non-crystalline Y2Si2O7, reaction Y-O + NH3 → Y-NH2 + H-O of one molecule with one Y-O bond, at the TS, representative 2.3 Å Y–O bond, attacked Y with 7 O neighbours, leaving O with 4 Y neighbours at 98°, 105°, 125° to the bond by r²SCAN+rVV10 (remark: a learned potential made the glass; other bonds change too; the attacked bond doesn't fully break) => Bader charge of the attacked Y 2.17 e, Bader charge of the leaving O -1.37 e, Bader charge of the molecule's N -1.42 e, Bader charge of the transferred H 0.51 e